First-principles data

crystal & symmetry & method & zero-frequency electronic refractive index & high-frequency dielectric constant & n at 589 nm & birefringence Δn at long wavelengths & birefringence at 589 nm & direct optical absorption onset E_onset at 1 μm⁻¹ [eV] \\
\hline
cesium calcium cadmium arsenide (Cs2CaCdAs2) & P-4m2 & r²SCAN+rVV10 shifted to the HSE06 gap & 2.69 & 7.26 & 3.17 & 0.090 & 0.075 & 1.58 \\